## monoclinic RbRhF4 in C2/c
DFT (r2SCAN) results
electrons per atom (filled shells, Rb 4p): 6.0
band centre from the valence band top (filled shells, Rb 4p): -9.16 eV
electrons per atom (filled shells, Rh 4d): 7.0
band centre from the valence band top (filled shells, Rh 4d): -2.04 eV
electrons per atom (filled shells, F 2p): 5.6
band centre from the valence band top (filled shells, F 2p): -4.32 eV

## Sr2Ge2Bi in Cmmm
r²SCAN+rVV10 results
electrons per atom (filled shells, Ge 4s): 1.5
band centre from the Fermi level (filled shells, Ge 4s): -8.54 eV
electrons per atom (filled shells, Ge 4p): 3.2
band centre from the Fermi level (filled shells, Ge 4p): -2.69 eV
electrons per atom (filled shells, Bi 6s): 1.8
band centre from the Fermi level (filled shells, Bi 6s): -10.76 eV

## monoclinic HfZrPt2Sn2 in Pm
DFT (r2SCAN) results
electrons per atom (filled shells, Sn 5s): 1.4
band centre from the valence band top (filled shells, Sn 5s): -7.73 eV
electrons per atom (filled shells, Sn 5p): 3.0
band centre from the valence band top (filled shells, Sn 5p): -2.80 eV

## orthorhombic Cs2TiSb2 in Ibam
r²SCAN+rVV10 results
electrons per atom (filled shells, Cs 5p): 6.0
band centre from the valence band top (filled shells, Cs 5p): -9.72 eV
electrons per atom (filled shells, Ti 3d): 2.7
band centre from the valence band top (filled shells, Ti 3d): -1.62 eV
electrons per atom (filled shells, Sb 5s): 1.7
band centre from the valence band top (filled shells, Sb 5s): -8.57 eV

## triclinic C40H28MnN2O6 in P-1
r²SCAN+rVV10 results
electrons per atom (filled shells, N 2p): 3.2
band centre from the valence band top (filled shells, N 2p): -5.52 eV
electrons per atom (filled shells, H 1s): 0.6
band centre from the valence band top (filled shells, H 1s): -7.27 eV
electrons per atom (filled shells, Mn 3d): 5.2
band centre from the valence band top (filled shells, Mn 3d): -1.89 eV

## tetragonal Ti5Mo4Pd in P4/mmm
DFT (r2SCAN) results
electrons per atom (filled shells, Ti 3d): 2.8
band centre from the Fermi level (filled shells, Ti 3d): -1.53 eV
electrons per atom (filled shells, Mo 4d): 5.5
band centre from the Fermi level (filled shells, Mo 4d): -1.73 eV
electrons per atom (filled shells, Pd 4d): 9.2
band centre from the Fermi level (filled shells, Pd 4d): -3.83 eV

## monoclinic La3Pd7As4 in C2/m
DFT (r2SCAN) results
electrons per atom (filled shells, La 5d): 2.0
band centre from the Fermi level (filled shells, La 5d): -2.94 eV
electrons per atom (filled shells, La 4f): 0.2
band centre from the Fermi level (filled shells, La 4f): -2.04 eV
electrons per atom (filled shells, Pd 4d): 9.3
band centre from the Fermi level (filled shells, Pd 4d): -3.07 eV

## orthorhombic Li6Eu5Sn9 in Cmcm
DFT (r2SCAN) results
electrons per atom (filled shells, Eu 5d): 1.6
band centre from the Fermi level (filled shells, Eu 5d): -2.56 eV
electrons per atom (filled shells, Eu 4f): 6.9
band centre from the Fermi level (filled shells, Eu 4f): -0.30 eV
electrons per atom (filled shells, Sn 5s): 1.4
band centre from the Fermi level (filled shells, Sn 5s): -7.36 eV

## hexagonal Zr4ZnC3 in P63/mmc
DFT (r2SCAN) results
electrons per atom (filled shells, Zr 4d): 2.9
electrons per atom (filled shells, Zn 3d): 9.9
band centre from the Fermi level (filled shells, Zn 3d): -6.76 eV
electrons per atom (filled shells, C 2p): 3.3
band centre from the Fermi level (filled shells, C 2p): -2.88 eV

## monoclinic NaGa2PaCl8 in P2/m
r²SCAN+rVV10 results
electrons per atom (filled shells, Cl 3p): 5.3
band centre from the valence band top (filled shells, Cl 3p): -3.18 eV

## tetragonal Ca2ScRh7As3 in I-4m2
DFT (r2SCAN) results
electrons per atom (filled shells, Sc 3d): 1.7
band centre from the Fermi level (filled shells, Sc 3d): -2.32 eV
electrons per atom (filled shells, Rh 4d): 8.4
band centre from the Fermi level (filled shells, Rh 4d): -2.38 eV
electrons per atom (filled shells, As 4s): 1.6
band centre from the Fermi level (filled shells, As 4s): -12.05 eV

## rutile cobalt fluoride
r²SCAN+U results
electrons per atom (filled shells, Co 3d): 7.1
band centre from the valence band top (filled shells, Co 3d): -2.16 eV
electrons per atom (filled shells, F 2p): 5.7
band centre from the valence band top (filled shells, F 2p): -4.25 eV

## monoclinic Y2AgGa2 in C2/m
DFT (r2SCAN) results
electrons per atom (filled shells, Y 4d): 1.9
band centre from the Fermi level (filled shells, Y 4d): -1.91 eV
electrons per atom (filled shells, Ag 4d): 9.7
band centre from the Fermi level (filled shells, Ag 4d): -5.31 eV
electrons per atom (filled shells, Ga 4s): 1.2
band centre from the Fermi level (filled shells, Ga 4s): -6.41 eV

## monoclinic CsThBr5 in C2/c
r²SCAN+rVV10 results
electrons per atom (filled shells, Cs 5p): 6.0
band centre from the valence band top (filled shells, Cs 5p): -6.54 eV
electrons per atom (filled shells, Th 6d): 2.1
electrons per atom (filled shells, Th 5f): 0.7
band centre from the valence band top (filled shells, Th 5f): -0.82 eV
electrons per atom (filled shells, Br 4p): 5.4

## tetragonal La2Pd3Ga4Si in P-4m2
DFT (r2SCAN) results
electrons per atom (filled shells, Ga 4s): 1.1
band centre from the Fermi level (filled shells, Ga 4s): -6.53 eV
electrons per atom (filled shells, Ga 4p): 2.1
band centre from the Fermi level (filled shells, Ga 4p): -2.86 eV
electrons per atom (filled shells, Si 3p): 2.7
band centre from the Fermi level (filled shells, Si 3p): -3.63 eV

## tetragonal NdRuAsO in P4/nmm
DFT (r2SCAN) results
electrons per atom (filled shells, As 4p): 3.5
band centre from the Fermi level (filled shells, As 4p): -3.92 eV
electrons per atom (filled shells, O 2p): 4.8
band centre from the Fermi level (filled shells, O 2p): -4.06 eV